IrTe2 on β-Ga2O3(100) was studied in r2SCAN with HSE06 band edges (remark: this method failed its lab check), where its electron barrier height equals 1.39 eV and its hole barrier height equals 2.79 eV.
Pm3̄m SrTiO₃(100) on I4mm BaSrTi₂O₆(110) [perovskite (100)] was studied in r2SCAN+rVV10 with HSE06 band edges, where its valence-band edge of SrTiO₃ above that of BaSrTi₂O₆ equals -0.02 eV and its conduction-band edge of SrTiO₃ above that of BaSrTi₂O₆ equals 0.01 eV.